Simulation summary

B2 CoAl(211) surface in Pm3̄m | r2SCAN | work function Φ: 4.6 eV
MnFe₅Al₆(100) surface in Cmmm | r2SCAN | work function Φ: 4.5 eV
orthorhombic PdGe(011) surface | PBEsol | work function Φ: 4.6 eV
Y12Ni6Zn in Im-3, (111) surface | r2SCAN | work function Φ: 3.3 eV
YZrFe₄(100) surface in F4̄3m | r2SCAN | work function Φ: 3.5 eV
Co₂MnSn(311) surface in Fm3̄m | r²SCAN+rVV10 | work function Φ: 4.3 eV
NdThSb₂(001) surface in I4₁/amd | r²SCAN+rVV10 | work function Φ: 3.5 eV
YWN₂(110) surface in Pnma | r2SCAN | work function Φ: 3.4 eV
YAuIn₂(021) surface in Cmcm | r2SCAN | work function Φ: 3.6 eV
PdGa2 in Fm-3m, (311) surface | r2SCAN | work function Φ: 4.2 eV
Mn₃Pt(202̄1) surface in P6₃/mmc | r2SCAN | work function Φ: 4.4 eV
YGeTe4 in Cmc21, (010) surface | r²SCAN+rVV10 | work function Φ: 5.2 eV
LiSn₄Se₅(110) surface in I4/m | r²SCAN+rVV10 | work function Φ: 4.6 eV
Ho₂Mg(103) surface in I4/mmm | r²SCAN+rVV10 | work function Φ: 3.6 eV
Ti₄CoSb₂(110) surface in I4/mcm | r²SCAN+rVV10 | work function Φ: 5.0 eV
CoTi₃S₆(112̄3) surface in R3̄ | r2SCAN | work function Φ: 5.1 eV
Ti₅GeSi₂(102) surface in I4/mcm | r2SCAN | work function Φ: 4.0 eV
face-centered cubic Au(211) surface | r2SCAN | work function Φ: 5.1 eV [experiment: Au (Fm-3m): work function = 4.9 eV (value at 0 K)]
Sc₁₂Ni₆In(111) surface in Im3̄ | r2SCAN | work function Φ: 3.6 eV
ScNbSi in Pnma, (101) surface | r2SCAN | work function Φ: 3.7 eV
BaCuSn₂(110) surface in Cmcm | PBEsol | work function Φ: 2.8 eV
PrAu₂In₄(010) surface in Pnma | r2SCAN | work function Φ: 4.0 eV
Mn₂Co₃Al(110) surface in Cmmm | r2SCAN | work function Φ: 4.3 eV
Ta₂C(202̄1) surface in P3̄1m | r2SCAN | work function Φ: 3.5 eV
Zr₆CN₂(0001) surface in P3̄1m | r2SCAN | work function Φ: 4.0 eV
MoCr₃(110) surface in Cmcm, nonmagnetic calculation | LDA | work function Φ: 4.3 eV
Y₃GaS₂(010) surface in Immm | r2SCAN | work function Φ: 3.3 eV
Li₃Mg₄Ni(100) surface in P4/mmm, nonmagnetic calculation | r2SCAN | work function Φ: 3.0 eV
Mg8In in C2/m, (10-1) surface | r2SCAN | work function Φ: 3.8 eV
TmCoGe₂(111) surface in Cmcm, nonmagnetic calculation | r2SCAN | work function Φ: 4.0 eV
LaSnO(102) surface in P4/nmm | r2SCAN | work function Φ: 2.9 eV
MnNi₆As(101) surface in P4/mmm | r²SCAN+rVV10 | work function Φ: 4.4 eV